Simulation summary

Within DFT-PBEsol, a Co(Pt) center (10-fold site) in Pt8Al21 (I41/a) (substituted fraction x = 1/16) is found to have a density of states within about 0.4 eV of the Fermi energy of 0.219 states/eV per atom.